Calculated properties

Q: What does harmonic transition-state theory on r2SCAN+rVV10//rev-vdW-DF2 give for Si2* dissociation to 2 Si* on Mo(321) (remark: the same calculation in rev-vdW-DF2 missed its lab check on barriers; an adsorbate's atoms are at most weakly bonded to each other)?
A: The log₁₀ of the forward rate constant kf (s⁻¹) at 200 °C is 7.9, the log₁₀ of the forward rate constant kf (s⁻¹) at 300 °C is 8.7 and the log₁₀ of the forward rate constant kf (s⁻¹) at 400 °C is 9.3.

Q: What does HSE06 (relaxed in HSE06) give for a-Ga2O3 with interstitial H (180-atom sample no. 3, Fermi level at the conduction band minimum, against ½H2) (remark: a learned potential made the glass; not checked against measurements; includes a lasting rearrangement of the glass)?
A: The formation energy of a hydroxyl with two nearby trapped electrons at the most stable site in charge state -1 is 0.05 eV.

Task: estimate the HSE06 on r2SCAN geometries result for In2O3 (Ia-3) at a substitutional Nb doping level of 1.9×10²¹/cm³ (6.25% of In positions) (periodic array of neutral dopants, site beside 6 O, at the undoped r2SCAN lattice, site symmetry 2, no spin-orbit coupling) (remark: not checked against measurements; another form is close in energy, and other methods may prefer it).
Answer: mean energy of the minority-spin Nb d level in the conduction band (above the valence band edge) 5.69 eV, bottom of the minority-spin Nb d level in the conduction band (above the valence band edge) 5.47 eV, top of the minority-spin Nb d level in the conduction band (above the valence band edge) 5.97 eV, filling of the minority-spin CB level with Nb d character 0.0 % and share on Nb of the minority-spin Nb d level in the conduction band 51 %

Task: estimate the LAK + Boltzmann transport with a constant mean free path result for PbZnCa (P63/mmc, hexagonal) (r2SCAN structure) (remark: not checked against measurements).
Answer: three-axis average of the transverse orbital MR at a field-mean free path product of 100 T nm 2.9 %, three-axis average of the transverse orbital MR at a field-mean free path product of 1000 T nm 130 %, orbital Δρ∥/ρ0 averaged over three axes at Bℓ = 100 T·nm 0.57 % and orbital Δρ∥/ρ0 averaged over three axes at Bℓ = 1000 T·nm 9.4 %

Q: What does transition-state theory on RPBE with PBEsol's prefactor give for isolated W(ads) at step B (triangular microfacet) of Rh(111) (remark: the same calculation in r2SCAN+rVV10 missed its lab check on barriers; the adatom is metastable, as it's lower once it enters or rearranges the surface)?
A: The terrace hopping rate per path at 25 °C is 290000 s⁻¹, the terrace hopping rate per path at 100 °C is 7.3e+06 s⁻¹, the terrace hopping rate per path at 250 °C is 2.9e+08 s⁻¹ and the terrace hopping rate per path at 400 °C is 2.2e+09 s⁻¹.

Task: estimate the transition-state theory on r2SCAN+rVV10 result for the reaction MoCl5 → MoCl4* + Cl* at a full inhibitor layer of acetic acid (bound by AcOH + OH* → C2H3O2* + H2O; 6.7 per nm²), less one molecule per cell, on OH-terminated amorphous HfO2 (6.7 OH nm⁻²) (1.19 nm² cell, gas at 10 Pa) (remark: not checked against measurements; a higher saddle may lie on the way; an unconfirmed saddle; one patch of a glass that a learned potential made; with estimated vibrations).
Answer: log10 of the frequency factor for reaction of the adsorbed molecule in s⁻¹ at 400 °C 13.2 and log10(k/s⁻¹) from the adsorbed state at 400 °C -14.5

Task: estimate the B2GP-PLYP-D3(BJ)//ωB97X-D3(BJ) result for IrI(CO) → IrI + CO (gas phase) (remark: not checked against measurements; a ground state's spin is unsure).
Answer: bond cleavage energy at 0 K 2.53 eV

Q: What does DFT (LDA) give for an antiparallel-stacked HfSe2 bilayer (interlayer sliding, AbC AcB → AbC BaC) (at -4% biaxial strain, sites lettered from the bottom, anions in capitals) (remark: not checked against measurements)?
A: The fixed lattice constant (a = (1 + ε)a_monolayer at the applied strain ε) is 3.527 Å, the 2D stiffness coefficient C11 of a single layer is 62.1 N/m and the 2D stiffness coefficient C12 of a single layer is 9.4 N/m.

Task: estimate the DFT-r2SCAN result for an O atom (bonded to 2 In and 2 Zn; 3.37 Å from the defect) at interstitial H (charge +1; as a hydroxyl; nearest metals In at 2.4 Å, In at 2.8 Å, Zn at 2.8 Å, In at 2.8 Å and In at 2.9 Å) in a-In–Ga–Zn–O with cation ratio In:Ga:Zn = 3:1:1 (remark: not checked against measurements; a learned potential made the glass; without the cell's charged background, about 0.2 eV higher per unit of positive charge; with the core hole its sign may differ).
Answer: initial-state O 1s core-level binding energy shift relative to the O average in the defect-free film -0.05 eV and O 1s binding energy shift without final-state effects, relative to the same atom in the absence of the defect 0.10 eV

Q: What does DFT-r2SCAN give for slip by 1/3[-12-10] on (10-10) in CdS (P63mc) (between atomic planes 2.35 Å apart, under 2% tensile biaxial strain in the plane) (remark: not checked against measurements)?
A: The unstable SFE with both in-plane and out-of-plane relaxation is 610 mJ/m² and the normalized displacement at the GSFE curve maximum, with sideways relaxation also allowed is 0.5.

Task: estimate the RPA@PBEsol//r2SCAN+rVV10 result for PH3 on α-cristobalite SiO2(101) with 2.4 trimethylsiloxy and 2.4 OH groups per nm² (coverage 0.61 per nm², intact) (remark: not checked against measurements; one of several forms of this termination).
Answer: E_slab+ads − E_slab − E_ads,free -0.22 eV

Q: What does DFT-r2SCAN give for hydrogen interstitial in an ruthenium(0001)/amorphous HfO2/ruthenium(0001) stack (7.5 Å from the electrode's outer plane at interface 1, in the amorphous HfO2, 10.5×10¹³ per cm²) (remark: one site in one model)?
A: The charge state at the electrode Fermi level is 1 e, the number of electrons transferred from the defect to the electrode (Bader) is 0.39, the Q_Bader(H) is 0.63 e and the shortest bond length of the H atom, to O is 0.990 Å.

Q: What does transition-state theory on ωB97M-V//r2SCAN+rVV10 give for the ligand transfer F* + BCl3 → Cl* + BFCl2, which hands Cl to a top Al atom (originally bonded to 6 F) on six-coordinate site of α-AlF3(01-12) (1.92 nm² cell) (remark: r2SCAN+rVV10 missed its lab check on barriers; a lower path may exist)?
A: The common logarithm of the reaction frequency per free site in s⁻¹ at 150 °C, gas supplied at 1 Torr is 2.4, the common logarithm of the reaction frequency per free site in s⁻¹ at 250 °C, gas supplied at 1 Torr is 2.0 and the common logarithm of the reaction frequency per free site in s⁻¹ at 350 °C, gas supplied at 1 Torr is 1.7.

Task: estimate the r2SCAN+rVV10 result for wurtzite GaN with Y on 16.7% of the cation sites ((0001) film at +3% biaxial strain, one quasi-random Ga40Y8N48 cell) (remark: not checked against measurements).
Answer: a-axis lattice constant 3.383 Å and c-axis length 5.122 Å

Task: estimate the TASK on r2SCAN geometries result for Si3Ge in the P-4m2 structure with 4.17% Bi occupancy of the Si sublattice (1.5×10²¹ cm⁻³) (ordered alloy, periodic array of neutral dopants, site beside 2 Si and 2 Ge, at the undoped r2SCAN lattice, site symmetry mm2, no spin-orbit coupling) (remark: not checked against measurements; another form is close in energy, and other methods may prefer it).
Answer: ratio of doped to pristine band group velocity at the Fermi level, with supercell folding corrected for 0.96, unfolded spectral weight at the Fermi level 83 %, bismuth admixture in the band at the Fermi energy 9.7 % and band weight on replaced host atom (undoped, at FS) 3.0 %

Q: What does ωB97M-V//ωB97X-D3(BJ) give for the gas-phase dissociative ionization e⁻ + Mn(allyl)2 → Mn(allyl)⁺ + allyl + 2 e⁻ (remark: not checked against measurements; a ground state's spin is unsure)?
A: The 0 K thermochemical threshold energy is 8.86 eV.

Task: estimate the LAK on r2SCAN geometries result for a Zn atom (bonded to 4 O; 3.28 Å from the defect) at interstitial H (charge -1; as H on metal; nearest metals Ga at 1.6 Å, Zn at 2.0 Å, Zn at 2.1 Å, Zn at 3.2 Å and Zn at 3.3 Å) in amorphous In-Ga-Zn oxide (In:Ga:Zn = 1:3:6) (remark: such values missed their lab check; a learned potential made the glass; usually not the lowest form at this charge).
Answer: ⁶⁷Zn quadrupolar coupling constant C_Q 19.1 MHz

Task: estimate the r2SCAN+rVV10 result for one triplet O2 molecule in amorphous Si28B24N54C8H10 cell representing SiBCN with 8 at.% H (at one cell's lowest site, centred 3 Å from the nearest atom of the undisturbed glass, closest contact O to H 2.60 Å, at rest) (remark: the glass is a bond-switching model; the search can miss sites where the gas takes an electron or reacts).
Answer: rigid-host harmonic ω_max of the guest 1600 cm-1, 2nd highest harmonic frequency from the guest-only partial Hessian 110 cm-1, 3rd highest harmonic frequency from the guest-only partial Hessian 100 cm-1, 4th highest harmonic frequency of the guest (host atoms fixed) 80 cm-1, 5th highest harmonic frequency of the guest (host atoms fixed) 70 cm-1 and 6th highest harmonic frequency of the guest (host atoms fixed) 40 cm-1

Task: estimate the binary-encounter-Bethe (BEB) theory on Hartree-Fock orbitals with an ωB97M-V threshold result for gaseous SiMe2(OH) (name: hydroxodimethylsilicon) (remark: not checked against measurements).
Answer: total ionisation cross section σ_ion for 50 eV electrons 10.2 Å², total ionisation cross section σ_ion for 70 eV electrons 10.8 Å², total ionisation cross section σ_ion for 100 eV electrons 10.5 Å², total ionisation cross section σ_ion for 200 eV electrons 8.28 Å², total ionisation cross section σ_ion for 500 eV electrons 4.84 Å² and total ionisation cross section σ_ion for 1000 eV electrons 2.93 Å²

Q: What does PBEsol (partly with r2SCAN force constants) + T-matrix and Boltzmann transport give for P_O in alpha-Al2O3 (R-3c, rhombohedral) (charge +5, P relaxed off the site, like an interstitial beside a vacancy, no free-carrier scattering, 1e20 defects/cm³) (remark: the same calculation in r2SCAN missed its lab check on dopants that give free carriers; the defect's scattering is probably a little low)?
A: The phonon thermal conductivity normal to the c-axis at 300 K is 21.9 W/(m K) and the lattice contribution to the thermal conductivity in the c direction at 300 K is 22.3 W/(m K).

Task: estimate the r2SCAN+rVV10 result for monoclinic (P21/c) Hf0.5Zr0.5O2 with Gd on 6.25% of the cation sites and compensating vacancies on 1.56% of the O sites (clamped to the polar phase's (001) plane at -3% biaxial strain, in its own lowest orientation, one quasi-random Hf15Zr15Gd2O63 cell) (remark: not checked against measurements).
Answer: shortest pseudocubic lattice parameter 4.906 Å, bpc (apc ≤ bpc ≤ cpc) 5.111 Å and longest edge of the pseudocubic cell 5.442 Å

Q: What does r2SCAN on r2SCAN+rVV10 geometries give for one N2 molecule in amorphous Si2N2O (at one cell's lowest site, centred 2.38 Å from the nearest atom of the undisturbed glass, closest contact N to O 2.51 Å) (remark: not checked against measurements; a learned potential made the glass; for the intact gas, which may also react with the glass)?
A: The solution energy (relative to the free gas, negative if bound) is 1.08 eV.

Task: estimate the r2SCAN-D4//ωB97X-D3(BJ) result for the gas-phase dissociative electron attachment e⁻ + TaHCl4 → TaCl4 + H⁻ (remark: not checked against measurements).
Answer: 0 K thermochemical threshold energy 1.81 eV

Task: estimate the ωB97M-V//ωB97X-D3(BJ) result for the gas-phase ion-pair formation e⁻ + GeMe(NMe2) → Ge(NMe2)⁺ + CH3⁻ + e⁻ (remark: not checked against measurements).
Answer: 0 K thermochemical threshold energy 9.06 eV